First-principles data

Within rev-vdW-DF2, a single Zr adatom on clean Si(100)-p(2×2) with buckled dimers (remark: the same calculation in r2SCAN+rVV10 missed its lab check on barriers; assumes that the spin changes freely along the path) is found to have a lowest-barrier direction's hop activation energy of 1.846 eV.

Within transition-state theory on ωB97M-V//r2SCAN+rVV10, the reaction [C2H3O2]* + MoO2Cl2 → Cl* + [C2H3O2]MoO2Cl at a full inhibitor layer of acetic acid (bound by AcOH + OH* → C2H3O2* + H2O; 3.4 per nm²), less one molecule per cell, on amorphous SiO2 surface with an OH density of 4.1 nm⁻² (1.45 nm² cell, gas at 10 Pa) (remark: not checked against measurements; one patch of a glass that a learned potential made; the slab has a lower form; with estimated vibrations) is found to have a log10 of the site-normalized net reaction rate in s⁻¹ at 250 °C, with competing channels neglected of -7.4, a log10 of the site-normalized net reaction rate in s⁻¹ at 400 °C, with competing channels neglected of -5.9 and a log10 of the site-normalized net reaction rate in s⁻¹ at 550 °C, with competing channels neglected of -4.9.